First-principles data

Task: estimate the r2SCAN result for an O atom (bonded to 3 In and 1 Zn; to 3 In and 1 Ga without the defect; 3.47 Å from the defect) at interstitial H (charge -1; as a hydroxyl; nearest metals Zn at 2.3 Å, Ga at 2.3 Å, In at 2.6 Å, Ga at 2.7 Å and Ga at 3.2 Å) in amorphous InGaZnO4 (remark: not checked against measurements; a learned potential made the glass; it may ionize in a larger cell; metals trap two of the electrons, and in HSE06 such forms are almost never as stable as charge +1; includes a lasting rearrangement of the glass; without the cell's charged background, about 0.2 eV higher per unit of positive charge; with the core hole its sign may differ).
Answer: initial-state O 1s core-level shift (CLS) from the mean O binding energy in the defect-free film -0.11 eV and O 1s binding energy shift in the initial-state approximation, relative to the same atom without the defect -0.15 eV